crystal & symmetry & case & method & remark & result & expt. \\
\hline
Bi3Ca2In2 & - & (001) film, about 10 Å thick ({0001} on the underlying hexagonal axes), with Ga for the outermost In & r²SCAN & - & calculated band gap 0.00 eV & - \\
Ti2Pt3 & Cmcm & (010) surface, 7.1 Å film & r²SCAN & - & density of states within about 0.2 eV of the Fermi level 0.606 states/eV per atom & - \\
AlGeSc & - & (100) film, about 8 Å thick (on the ordered crystal's own axes) & GGA-PBEsol & - & lattice constant a 3.930 Å; lattice constant b 6.590 Å; mean distance to the nearest neighbour 2.636 Å; height between the outermost atoms 6.601 Å & - \\
AgCsS3Te & P21/c, no. 14 & - & PET-OMat-S (machine-learned potential) & - & energy of formation -0.44 eV per atom & - \\
C6CrMo2NbW2 & Cm, no. 8 & - & r²SCAN & - & volume 10.3 Å³ per atom & - \\
Au2C3Se3 & P-1, no. 2 & - & GGA-PBEsol & - & volume 18.9 Å³ per atom & - \\
Se6SnTaTi & P3m1, no. 156 & - & r2SCAN+D3(BJ) & - & density of states within about 0.4 eV of the Fermi level 0.304 states/eV per atom & - \\
Sn2Ti & Fddd, no. 70 & V_Sn^{×} defect (4-fold site), 36-atom cell & r²SCAN & - & density of states within about 0.4 eV of the Fermi level 0.698 states/eV per atom & - \\
LaN3Zn3 & P63/mmc, no. 194 & V_N^{×} defect (3-fold site), 42-atom cell & GGA-PBEsol & doubtful: the cell isn't fully relaxed & net spin moment of the cell 0.124 μB; largest spin moment on one atom 0.008 μB & - \\
β-BiCsS2 (001) & - & 7.2 Å film & PBEsol+D3(BJ) & - & calculated smallest direct gap 1.869 eV & bulk BiCsS2 (β, CsSbS2 type, P21/c): band gap 1.43 eV \\
As2Au3La & P-1, no. 2 & Lu_La defect, 1 in 4 & GGA-PBEsol & - & substitution energy 1.17 eV & - \\
rock salt cadmium(II) sulfide & Fm-3m, no. 225 & As_Cd defect, 1 in 27 & r²SCAN & - & lattice constant a 5.467 Å; mean distance from the doped site to its 6 nearest neighbours 2.671 Å; change in volume per atom 0.718 % & - \\
Mo6VW5 (001) & Immm, no. 71 & 19.9 Å film & r2SCAN+SOC & doubtful & density of states within about 0.2 eV of the Fermi level 0.578 states/eV per atom & - \\
Hf3ZrPd2 & P4mm & neutral Zr-on-Hf antisite (next to 9 Hf and 5 Pd), 24-atom cell, from the pure elements & r²SCAN & - & defect formation energy 0.04 eV & - \\
lead diselenide (PbSe2) & I4/mcm, no. 140 & - & r2SCAN+rVV10 & - & calculated gap between filled and empty levels 0.000 eV & - \\
PbSnS2 & P1 & In substituting for Sn (site 3 of 3), 1 in 6 & HSE06 & - & calculated gap between filled and empty levels 0.000 eV & - \\